DFT results

monoclinic Ge1 N4 Si2 (P21/m, no. 11) by r2SCAN+rVV10 -> formation energy -0.96 eV atom⁻¹
SrCaThPo4 (P2/m) by DFT-r2SCAN -> formation energy -1.43 eV atom⁻¹
monoclinic palladium selenite (PdSeO3) (P21/m, no. 11) by r2SCAN+rVV10 -> formation energy -0.70 eV atom⁻¹
Cu2Be2O5 (P1) by DFT-r2SCAN -> formation energy -1.62 eV atom⁻¹
Cu4(SO4)Se (P4/n) by r2SCAN+rVV10 -> formation energy -0.68 eV atom⁻¹
LaMnF6 (P-1) by DFT-HSE06 -> formation energy -3.52 eV atom⁻¹
orthorhombic Ag22 Cd14 S9 Zn8 (Amm2, no. 38) by r2SCAN+rVV10 -> formation energy -0.32 eV atom⁻¹
triclinic Al1 Bi3 Cu3 In1 (P1, no. 1) by r2SCAN+rVV10 -> formation energy -0.07 eV atom⁻¹
monoclinic cobalt diantimonide (P21/c, no. 14) by r2SCAN+rVV10 -> formation energy -0.11 eV atom⁻¹ [experiment: formation enthalpy -0.187 eV/atom (298 K)]
orthorhombic Ge1 Hg1 Mn1 O4 (Pnma, no. 62) by r2SCAN+U+rVV10 -> formation energy -1.53 eV atom⁻¹
orthorhombic Ag4 Ba1 O3 (Pbcn, no. 60) by DFT-r2SCAN -> formation energy -0.87 eV atom⁻¹
Cu9GeV3Se12 (Cmm2) by DFT-r2SCAN -> formation energy -0.44 eV atom⁻¹
Mn4AlC3 (P63/mmc) by DFT-r2SCAN -> formation energy -0.04 eV atom⁻¹
trigonal As1 Ga1 Si1 Te1 (P3m1, no. 156), nonmagnetic calculation by DFT-r2SCAN -> formation energy -0.19 eV atom⁻¹
rhombohedral Ga1 O3 Sb1 (R-3, no. 148) by r2SCAN+rVV10 -> formation energy -1.77 eV atom⁻¹
orthorhombic La3 Si5 Y2 (Cmcm, no. 63) by DFT-r2SCAN -> formation energy -0.83 eV atom⁻¹
orthorhombic Ag3 Ga1 Se4 Sr1 (Fdd2, no. 43) by r2SCAN+rVV10 -> formation energy -0.77 eV atom⁻¹
orthorhombic Cu2 Hf1 Mn1 S4 (Pmn21, no. 31) by r2SCAN+rVV10 -> formation energy -1.03 eV atom⁻¹
orthorhombic Ge1 Ru1 Ti4 (Cmmm, no. 65) by DFT-r2SCAN -> formation energy -0.42 eV atom⁻¹
orthorhombic Ba1 Sb2 V2 (Pmm2, no. 25) by DFT-r2SCAN -> formation energy -0.59 eV atom⁻¹
NaLaRe2O6 (Pmc21) by DFT-HSE06 -> formation energy -2.05 eV atom⁻¹
trigonal Ni3 Sc3 Y2 (P-3m1, no. 164) by DFT-r2SCAN -> formation energy -0.23 eV atom⁻¹
LaZnSiSb (P-4m2) by r2SCAN+rVV10 -> formation energy -0.69 eV atom⁻¹
monoclinic Cu1 Mg1 Mo2 N3 (Pc, no. 7) by DFT-r2SCAN -> formation energy -0.72 eV atom⁻¹